## indium phosphide (InP), carbon–carbon defect pair (C_P–C_P), charge +2, Cs symmetry
PBEsol at r2SCAN's lattice results
bond length r(C–C) in the defect center (64-site supercell, one k point): 1.269 Å